Calculated properties

Co20Al3B6 (space group Fm-3m), O substituting for B, 1 in 6
functional: hybrid DFT (HSE06)
density of states within about 0.4 eV of the Fermi level: 0.254 states/eV per atom
spin polarisation near the Fermi level: -21.24 %
net spin moment of the cell: 30.41 μB
largest spin moment on one atom: 1.948 μB

orthorhombic Hf15N16Pd (space group Fmm2)
functional: HSE12s
density of states within about 0.4 eV of the Fermi level: 0.235 states/eV per atom

orthorhombic IrO7Y3 (space group C2221)
functional: DFT (PBEsol)
remark: not the ground state
density of states within about 0.4 eV of the Fermi level: 0.370 states/eV per atom
largest spin moment on one atom: 1.091 μB

trigonal AgAu2Ga2Sc (space group P-3m1)
functional: DFT (r2SCAN)
density of states within about 0.4 eV of the Fermi level: 0.438 states/eV per atom

tetragonal HfPt9Zn2 (space group P4/mmm), gold dopant on a platinum site (site 3 of 4), 1/18 substitution
functional: DFT (PBEsol)
density of states within about 0.4 eV of the Fermi level: 0.640 states/eV per atom

orthorhombic Al2LaSiSn (space group Cmcm)
functional: DFT (PBEsol)
density of states within about 0.4 eV of the Fermi level: 0.619 states/eV per atom
highest zone-centre vibration of the computed cell: 335.4 cm⁻¹

triclinic Al4Mo (space group P1)
functional: r²SCAN+SOC
density of states within about 0.4 eV of the Fermi level: 0.336 states/eV per atom

trigonal AuBiInNi3 (space group P3m1), mercury dopant on an indium site, 1/6 substitution
functional: hybrid DFT (HSE06)
density of states within about 0.4 eV of the Fermi level: 0.365 states/eV per atom